Calculated properties

| Compound | Space group | Case | Theory | Remark | Result |
|---|---|---|---|---|---|
| intermetallic Co$_3$CuAl$_2$ | P4mm | - | LDA | - | N(E) within ~0.2 eV of E$_F$ 0.750 states/eV per atom; spin polarization near E$_F$ -34.31 %; largest single-site spin moment (m$_{max}$) 1.243 μB |
| InAlP2 | Pmn21 | - | r²SCAN | doubtful: the result may have an error that comes from the set-up or the analysis | average first-shell bond length around the P site 2.428 Å |
| ordered Cd$_{0.25}$Mg$_{0.75}$O | R$\bar{3}$m | - | PET-OMat-S (machine-learned potential) | - | volume 10.6 Å³/atom |
| Ca8N4Se | F-43m | - | DD-RSH-CAM | - | calculated bandgap energy 1.46 eV |
| intermetallic LaLu$_2$In$_3$ | P4/mmm | - | LDA | - | N(E) within ~0.2 eV of E$_F$ 0.602 states/eV per atom |
| TiMoGeC$_3$ | P3m1 | - | r²SCAN | - | lowest optical-branch frequency at the BZ center (negative for an imaginary mode) 64.60 cm⁻¹ |
| LuGeS | P4/nmm | - | r²SCAN | - | lowest optical-branch frequency at the BZ center (negative for an imaginary mode) 72.72 cm⁻¹ |
| intermetallic Ca$_3$Al | Pm$\bar{3}$m | - | r²SCAN | - | volume 31.9 Å³/atom |
| strontium silver iridium germanide SrAgIrGe$_2$ | I$\bar{4}$m2 | - | HSEsol+SOC | - | calculated bandgap energy 0.00 eV |
| ordered Hg$_{0.25}$Mg$_{0.75}$Te | Amm2 | -2% uniaxial strain along [001] | PBEsol | - | lowest optical-branch frequency at the BZ center (negative for an imaginary mode) 23.61 cm⁻¹ |
| SiNbC$_2$ | I4$_1$/amd | - | PET-OMat-S (machine-learned potential) | - | lowest optical-branch frequency at the BZ center (negative for an imaginary mode) -247.4 cm⁻¹ |
| Hf$_2$TiCN$_2$ | I4/mmm | - | r²SCAN | - | N(E) within ~0.2 eV of E$_F$ 0.262 states/eV per atom |
| rhodium platinum germanide RhPt$_2$Ge$_2$ | P$\bar{3}$m1 | - | AM05 | - | N(E) within ~0.2 eV of E$_F$ 0.564 states/eV per atom |
| lanthanum silver cadmium antimonide LaAgCdSb$_2$ | P3m1 | at 3 GPa | DD-RSH-CAM | - | calculated minimum direct band gap 0.922 eV |
| intermetallic HfZr$_2$Co$_6$Sn$_3$ | Immm | - | r²SCAN | - | theoretical density 9.720 g/cm^3; average nearest-neighbour interatomic distance 2.697 Å; lattice constant a 4.417 Å; unit cell dimension b 6.250 Å; lattice parameter c 13.25 Å; mean distance between the hafnium site and the 8 closest atoms 2.693 Å |
| TaZr$_3$C$_2$N$_2$ | P$\bar{6}$m2 | on the lattice of TaNb3C2N2 | PBEsol | - | phonon-induced electrical resistivity parallel to the basal plane at room temperature 26.58 uOhm cm; phonon resistivity ρ$_{ph}$ parallel to c at room temperature 18.88 uOhm cm; λ$_{ep}$ 0.587; electron mean free path λ (300 K) 6.627 nm |
| InGa$_2$BN$_4$ | R3m | - | LDA | - | formation energy from the elements -0.46 eV atom⁻¹ |
| NbRuIrCo | Pmmm | +1.6% biaxial strain in the (001) plane | WC | - | N(E) within ~0.2 eV of E$_F$ 0.855 states/eV per atom; average band velocity magnitude at E$_F$ 4.043 10⁵ m/s |
| AlInSi$_2$O$_7$ | C2 | - | r2SCAN+rVV10 | - | volume 10.6 Å³/atom |
| scandium zinc gallium silicide ScZnGaSi | Pmmm | - | SCAN | doubtful: it includes the strain energy of another functional's geometry | formation energy from the elements -0.42 eV atom⁻¹ |
| FeSi | Pm-3m | -2% biaxial strain in the (111) plane | HSE06 | - | volume 9.8 Å³/atom |
| TaV3C4 | Pm-3m | - | LDA | - | formation energy from the elements -0.51 eV atom⁻¹ |
| intermetallic Al$_2$CoRh$_3$Ni$_2$ | Fmmm | - | AM05+SOC | doubtful: it includes the strain energy of another functional's geometry | alloy formation enthalpy from the P4/mmm parent compounds AlCo$_2$Ni and AlRh$_2$Ni 28.34 meV atom⁻¹ |
| lead zinc sulfide PbZn$_3$S$_4$ | P$\bar{4}$3m | - | PBEsol | - | lowest optical-branch frequency at the BZ center (negative for an imaginary mode) 53.56 cm⁻¹; direction-averaged optical dielectric constant 7.070; isotropically averaged refractive index n(λ → ∞) 2.659; optical birefringence (extraordinary minus ordinary) 0.000 |